Simulation summary

compound & space group & method & remark & formation energy [eV per atom] \\
\hline
Rb$_4$RuO$_4$ & C2/m & PBEsol & - & -1.24 \\
TiVPd$_4$ & C2/m & PBEsol & - & -0.47 \\
Pt$_5$Ag & P4/mmm & r2SCAN+rVV10 & doubtful: it includes the strain energy of another functional's geometry & 0.00 \\
Ba$_2$MgN$_6$C$_6$O$_6$ & R$\bar{3}$ & SevenNet-l3i5 (machine-learned potential) & - & -1.25 \\